We ran r2SCAN+rVV10 on tetragonal barium scandium germanide (BaScGe) (space group P4/nmm) and found that its electric field gradient (EFG) Vzz at barium nuclei is 2.08 ×10²¹ V/m², its Ba quadrupolar asymmetry parameter ηQ is 0.00, its Ba NQCC (absolute value) is 11.9 MHz, its highest-frequency Ba NQR line is 5.93 MHz, its electric field gradient (EFG) Vzz at scandium nuclei is 4.09 ×10²¹ V/m² and its Sc quadrupolar asymmetry parameter ηQ is 0.00.

When monoclinic Na2AgSbCl8 (space group P2/m) is calculated with r2SCAN+rVV10, the electric field gradient (EFG) Vzz at antimony nuclei is 3.98 ×10²¹ V/m², the Sb quadrupolar asymmetry parameter ηQ is 0.02, the Sb NQCC (absolute value) is 52.2 MHz and the highest-frequency Sb NQR line is 15.7 MHz.

We ran r2SCAN+U on VP2O6 (space group C2/c) and found that its electric field gradient (EFG) Vzz at vanadium nuclei is 1.03 ×10²¹ V/m², its V quadrupolar asymmetry parameter ηQ is 0.29, its V NQCC (absolute value) is 1.30 MHz, its highest-frequency V NQR line is 0.276 MHz, its electric field gradient (EFG) Vzz at phosphorus nuclei is -7.54 ×10²¹ V/m² and its P quadrupolar asymmetry parameter ηQ is 0.28.

When monoclinic Ni4PdCu intermetallic (space group C2/m) is calculated with DFT-r2SCAN, the electric field gradient (EFG) Vzz at palladium nuclei is -1.90 ×10²¹ V/m², the Pd quadrupolar asymmetry parameter ηQ is 0.26, the Pd NQCC (absolute value) is 30.4 MHz, the highest-frequency Pd NQR line is 8.99 MHz, the electric field gradient (EFG) Vzz at copper nuclei is -1.10 ×10²¹ V/m² and the Cu quadrupolar asymmetry parameter ηQ is 0.24.

When AgGe2O2(AsO4) (space group C2/c) is calculated with DFT-r2SCAN, the electric field gradient (EFG) Vzz at arsenic nuclei is -21.7 ×10²¹ V/m², the As quadrupolar asymmetry parameter ηQ is 0.22, the As NQCC (absolute value) is 163 MHz and the highest-frequency As NQR line is 82.3 MHz.

We ran DFT-r2SCAN on tetragonal TiVGa2 intermetallic (space group P4/mmm) and found that its electric field gradient (EFG) Vzz at titanium nuclei is 3.02 ×10²¹ V/m², its Ti quadrupolar asymmetry parameter ηQ is 0.00, its Ti NQCC (absolute value) is 18.0 MHz, its highest-frequency Ti NQR line is 3.86 MHz, its electric field gradient (EFG) Vzz at vanadium nuclei is 0.48 ×10²¹ V/m² and its V quadrupolar asymmetry parameter ηQ is 0.00.

We ran DFT-r2SCAN on tetragonal lanthanum nickel palladium arsenide (La2NiPd4As3) (space group P-4m2) and found that its electric field gradient (EFG) Vzz at lanthanum nuclei is -1.07 ×10²¹ V/m², its La quadrupolar asymmetry parameter ηQ is 0.98, its La NQCC (absolute value) is 5.34 MHz, its highest-frequency La NQR line is 1.03 MHz, its electric field gradient (EFG) Vzz at nickel nuclei is -2.32 ×10²¹ V/m² and its Ni quadrupolar asymmetry parameter ηQ is 0.00.

We ran DFT-r2SCAN on tetragonal magnesium rhodium hydride (Mg2RhH5) (space group P4/nmm) and found that its electric field gradient (EFG) Vzz at rhodium nuclei is -5.85 ×10²¹ V/m² and its Rh quadrupolar asymmetry parameter ηQ is 0.00.

When monoclinic BaPbGeS4 (space group P2_1/m) is calculated with r2SCAN+rVV10, the electric field gradient (EFG) Vzz at germanium nuclei is 2.08 ×10²¹ V/m², the Ge quadrupolar asymmetry parameter ηQ is 0.30, the Ge NQCC (absolute value) is 9.84 MHz and the highest-frequency Ge NQR line is 1.63 MHz.

When monoclinic SrCaMnRuO6 (space group P2_1) is calculated with r2SCAN+U, the electric field gradient (EFG) Vzz at ruthenium nuclei is 3.39 ×10²¹ V/m², the Ru quadrupolar asymmetry parameter ηQ is 0.67, the Ru NQCC (absolute value) is 37.7 MHz and the highest-frequency Ru NQR line is 10.5 MHz.

We ran DFT-r2SCAN on tetragonal Y2Rh4Ge3Sb (space group P-4m2) and found that its electric field gradient (EFG) Vzz at yttrium nuclei is 2.79 ×10²¹ V/m², its Y quadrupolar asymmetry parameter ηQ is 0.15, its electric field gradient (EFG) Vzz at antimony nuclei is -14.0 ×10²¹ V/m², its Sb quadrupolar asymmetry parameter ηQ is 0.00, its Sb NQCC (absolute value) is 184 MHz and its highest-frequency Sb NQR line is 55.1 MHz.

When hexagonal ZnZr4N2S (space group P-6m2) is calculated with DFT-r2SCAN, the electric field gradient (EFG) Vzz at zinc nuclei is -11.5 ×10²¹ V/m², the Zn quadrupolar asymmetry parameter ηQ is 0.00, the Zn NQCC (absolute value) is 33.8 MHz, the highest-frequency Zn NQR line is 10.1 MHz, the electric field gradient (EFG) Vzz at nitrogen nuclei is -0.01 ×10²¹ V/m² and the electric field gradient (EFG) Vzz at sulfur nuclei is 3.99 ×10²¹ V/m².

When Cr5Te4Se4 (space group C2/m) is calculated with DFT-r2SCAN, the electric field gradient (EFG) Vzz at tellurium nuclei is 9.75 ×10²¹ V/m² and the Te quadrupolar asymmetry parameter ηQ is 0.76.

We ran r2SCAN+U on rhombohedral nickel scandium tantalum oxide (Ni2ScTaO6) (space group R3) and found that its electric field gradient (EFG) Vzz at scandium nuclei is 1.50 ×10²¹ V/m², its Sc quadrupolar asymmetry parameter ηQ is 0.00, its Sc NQCC (absolute value) is 8.00 MHz, its highest-frequency Sc NQR line is 1.71 MHz, its electric field gradient (EFG) Vzz at tantalum nuclei is 7.74 ×10²¹ V/m² and its Ta quadrupolar asymmetry parameter ηQ is 0.00.

We ran r2SCAN+rVV10 on monoclinic C3H4N4O (space group P2_1/c) and found that its electric field gradient (EFG) Vzz at oxygen nuclei is -12.6 ×10²¹ V/m², its O quadrupolar asymmetry parameter ηQ is 0.70, its O NQCC (absolute value) is 7.77 MHz and its highest-frequency O NQR line is 2.16 MHz.

We ran DFT-r2SCAN on cubic Nb6VGa intermetallic (space group Pm-3) and found that its electric field gradient (EFG) Vzz at niobium nuclei is 14.1 ×10²¹ V/m², its Nb quadrupolar asymmetry parameter ηQ is 0.59, its Nb NQCC (absolute value) is 109 MHz, its highest-frequency Nb NQR line is 17.6 MHz, its electric field gradient (EFG) Vzz at vanadium nuclei is 0.00 ×10²¹ V/m² and its electric field gradient (EFG) Vzz at gallium nuclei is 0.00 ×10²¹ V/m².

When orthorhombic sodium cadmium chromium fluoride (NaCd2CrF8) (space group Cmmm) is calculated with r2SCAN+U, the electric field gradient (EFG) Vzz at sodium nuclei is -2.01 ×10²¹ V/m², the Na quadrupolar asymmetry parameter ηQ is 0.73, the Na NQCC (absolute value) is 5.06 MHz, the highest-frequency Na NQR line is 2.74 MHz, the electric field gradient (EFG) Vzz at cadmium nuclei is -3.64 ×10²¹ V/m² and the Cd quadrupolar asymmetry parameter ηQ is 0.55.

We ran DFT-r2SCAN on hexagonal RaZrSi3O9 (space group P-6c2) and found that its electric field gradient (EFG) Vzz at silicon nuclei is 2.73 ×10²¹ V/m² and its Si quadrupolar asymmetry parameter ηQ is 0.52.

We ran DFT-r2SCAN on tetragonal barium copper bismuth antimonide (Ba2Cu4BiSb3) (space group P-4m2) and found that its electric field gradient (EFG) Vzz at barium nuclei is 2.99 ×10²¹ V/m², its Ba quadrupolar asymmetry parameter ηQ is 0.16, its Ba NQCC (absolute value) is 17.0 MHz, its highest-frequency Ba NQR line is 8.55 MHz, its electric field gradient (EFG) Vzz at bismuth nuclei is -73.8 ×10²¹ V/m² and its Bi quadrupolar asymmetry parameter ηQ is 0.00.

When tetragonal hafnium vanadium silicide (HfVSi) (space group I4/mmm) is calculated with DFT-r2SCAN, the electric field gradient (EFG) Vzz at hafnium nuclei is -10.3 ×10²¹ V/m², the Hf quadrupolar asymmetry parameter ηQ is 0.00, the Hf NQCC (absolute value) is 840 MHz, the highest-frequency Hf NQR line is 180 MHz, the electric field gradient (EFG) Vzz at vanadium nuclei is -1.14 ×10²¹ V/m² and the V quadrupolar asymmetry parameter ηQ is 0.55.

When orthorhombic Ca2Pd2Sn intermetallic (space group Immm) is calculated with DFT-r2SCAN, the electric field gradient (EFG) Vzz at calcium nuclei is -1.85 ×10²¹ V/m², the Ca quadrupolar asymmetry parameter ηQ is 0.75, the Ca NQCC (absolute value) is 1.82 MHz, the highest-frequency Ca NQR line is 0.367 MHz, the electric field gradient (EFG) Vzz at palladium nuclei is 9.68 ×10²¹ V/m² and the Pd quadrupolar asymmetry parameter ηQ is 0.61.

We ran r2SCAN+rVV10 on LiAgYCl5 (space group C2/c) and found that its electric field gradient (EFG) Vzz at lithium nuclei is 0.044 ×10²¹ V/m², its Li quadrupolar asymmetry parameter ηQ is 0.24, its Li NQCC (absolute value) is 0.043 MHz, its highest-frequency Li NQR line is 0.022 MHz, its electric field gradient (EFG) Vzz at silver nuclei is 7.08 ×10²¹ V/m² and its Ag quadrupolar asymmetry parameter ηQ is 0.47.

We ran DFT-r2SCAN on Sr3PdIn3Ge2 (space group P-62m) and found that its electric field gradient (EFG) Vzz at strontium nuclei is -1.39 ×10²¹ V/m², its Sr quadrupolar asymmetry parameter ηQ is 0.81, its Sr NQCC (absolute value) is 10.2 MHz, its highest-frequency Sr NQR line is 1.61 MHz, its electric field gradient (EFG) Vzz at indium nuclei is -9.83 ×10²¹ V/m² and its In quadrupolar asymmetry parameter ηQ is 0.17.

We ran r2SCAN+U on cubic lead neptunium fluoride (PbNpF6) (space group Fm-3m) and found that its electric field gradient (EFG) Vzz at lead nuclei is 0.00 ×10²¹ V/m², its electric field gradient (EFG) Vzz at neptunium nuclei is 0.00 ×10²¹ V/m², its electric field gradient (EFG) Vzz at fluorine nuclei is 5.88 ×10²¹ V/m² and its F quadrupolar asymmetry parameter ηQ is 0.00.